Rb6(TeO3)TeF2 (Cm)
functional: HSE
calculated bandgap: 3.19 eV